First-principles data

Q: What does r2SCAN+rVV10 give for Pb3CrO6 (Cmc21)?
A: The energy above hull (E$_{hull}$) is 23 meV atom⁻¹, the atomisation energy per atom is 4.61 eV/atom, the calculated density is 7.57 g/cm3 and the heat of formation with spin-orbit effects included is -1.506 eV/atom.